Calculations on P_Si in alpha-quartz silica (P3_221) (in the q = +1 charge state) with r2SCAN meta-GGA (remark: such values missed their lab check; the frozen core may make Si's shifts 10 to 20% too large) yield an initial-state Si 2p binding-energy shift from the perfect crystal (mean over 4 atoms 3.1 Å from the defect's centre) of 1.34 eV.